DFT (PBEsol) gives Tl4Sc10O3 (space group I4/mmm) a resistivity of a square wire of width 8 nm at 300 K of 66.7 uOhm cm.
DFT (PBEsol) gives RhNi2Ca2 (space group Immm) a resistivity of a square wire of width 8 nm at 300 K of 20.0 uOhm cm.
DFT (PBEsol) predicts that Pd2SrGe2 (space group I4/mmm) has a resistivity of a square wire of width 8 nm at 300 K of 33.5 uOhm cm.
DFT (PBEsol) gives ZrSc2N3 (space group Immm) a resistivity of a square wire of width 8 nm at 300 K of 21.0 uOhm cm.